Simulation summary

TiTaWAl (F-43m) by r2SCAN (remark: doubtful: the average over energy may be far from the value at the Fermi level itself, and can even change the other way) -> electronic DOS in a window of about ±0.2 eV centered on the Fermi energy 0.367 states/eV per atom
Cu3Au-type Pt3Sn, (111)-plane biaxial strain: +1% by r2SCAN -> electronic DOS in a window of about ±0.2 eV centered on the Fermi energy 0.295 states/eV per atom, mean magnitude of the group velocity on the Fermi surface 3.155 10⁵ m/s, strain energy 3.148 meV atom⁻¹, average of the two in-plane principal stresses (tension taken as positive) 2.973 GPa
MgSc2HfN4 (P2/m), ε_[100] = +2%, uniaxial by optB88-vdW -> electronic DOS in a window of about ±0.2 eV centered on the Fermi energy 0.032 states/eV per atom
YMnPb (P63/mmc), in the unit cell of ScMnPb by MS-PBEl -> electronic DOS in a window of about ±0.2 eV centered on the Fermi energy 0.817 states/eV per atom, spin polarisation in the vicinity of the Fermi level -50.52 %, maximum site-projected spin moment 3.666 μ_B